Calculated properties

MoN (P3m1), H substituting for N, 1 in 18 by LDA (remark: doubtful: it includes the strain energy of another functional's geometry) → substitution energy 0.91 eV
Nb3S4 (P6_3/m), iron at the niobium position, 1 out of 12 by PET-OMat-S (machine-learned potential) → substitution energy 2.07 eV
B3 beryllium telluride, silicon at the tellurium position, 1 out of 27 by PBEsol (remark: doubtful) → substitution energy 3.52 eV
Sn3PtS6Se2 (P3m1), phosphorus at the selenium position (next to 3 Pt), 1 out of 6 by rVV10 → substitution energy 0.61 eV
LiFeSn2O6 (C2/c), cadmium at the iron position, 1 out of 4 by vdW-DF-cx (remark: not the ground state; doubtful: it includes the strain energy of another functional's geometry) → substitution energy 0.92 eV
Ba2GeAs2 (P21/c), Se substituting for As (site 2 of 2), 1 in 16 by BEEF-vdW (remark: doubtful: it includes the strain energy of another functional's geometry) → substitution energy -0.79 eV
MgLa2SiO6 (R-3), copper at the magnesium position, 1 out of 7 by r2SCAN+rVV10 (remark: doubtful: the run may have ended in a false, metastable or unconverged electronic or spin state) → substitution energy 5.57 eV
ordered Hf0.75Ti0.25N (C2/m), oxygen at the nitrogen position (site 1 of 5), 1 out of 24 by PBEsol → substitution energy -1.19 eV
α-TiPd, zirconium at the titanium position, 1 out of 16 by PET-MAD-S 1.6 (machine-learned potential) → substitution energy 0.03 eV
niobium monosulfide (P3m1), gadolinium at the niobium position, 1 out of 18 by optPBE-vdW (remark: doubtful: it includes the strain energy of another functional's geometry) → substitution energy -1.32 eV
Hf3Zr2C4N (R-3m), O substituting for N, 1 in 4 by r²SCAN → substitution energy -1.82 eV
Y6Co2Zn (Immm), hafnium at the yttrium position (13-fold site), 1 out of 24 by HSE06 → substitution energy 0.31 eV